GGA-PBEsol run on SrRuO3 (C2221), Pb substituting for Sr (10-fold site), 1 in 8 finished: substitution energy E_sub = 4.32 eV
GGA-PBEsol run on hexagonal Ge3OY5 (#193), yttrium-site lanthanum (8-fold site), 1 out of 20 finished: substitution energy E_sub = 0.66 eV
r²SCAN run on tetragonal BeGeHgSe4 (#82), germanium-site indium, 1 out of 5 finished: substitution energy E_sub = 0.24 eV
HSE run on MoCo6Al (P-6m2), Ni substituting for Co (site 2 of 2), 1 in 18 (remark: doubtful: it includes the strain energy of another functional's geometry) finished: substitution energy E_sub = -0.78 eV
r²SCAN run on orthorhombic Al6Fe (#63), aluminum-site cadmium (site 1 of 3), 1 out of 24 finished: substitution energy E_sub = 0.89 eV
DFT-LDA run on rhombohedral InS2Sc (#166), indium-site cadmium, 1 out of 7 (remark: doubtful: it includes the strain energy of another functional's geometry) finished: substitution energy E_sub = 0.76 eV
r²SCAN run on hexagonal Cu6PdZn (#187), zinc-site tin, 1 out of 6 finished: substitution energy E_sub = 0.35 eV
GGA-PBEsol run on tetragonal Cu2Nb3 (#139), niobium-site tungsten (next to 2 Cu and 12 Nb), 1 out of 15 finished: substitution energy E_sub = -0.09 eV
r²SCAN run on orthorhombic NbPt2 (#71), niobium-site chromium, 1 out of 9 finished: substitution energy E_sub = 1.41 eV
MACE-MPA-0 (machine-learned potential) run on tetragonal SeSn (#139), selenium-site bismuth, 1 out of 18 finished: substitution energy E_sub = 1.41 eV
r²SCAN run on Ag3AsO4 (P-43n), Sc substituting for As, 1 in 4 finished: substitution energy E_sub = -2.37 eV
PET-OMat-S (machine-learned potential) run on hexagonal GaNTi2 (#194), gallium-site cobalt, 1 out of 8 finished: substitution energy E_sub = 1.33 eV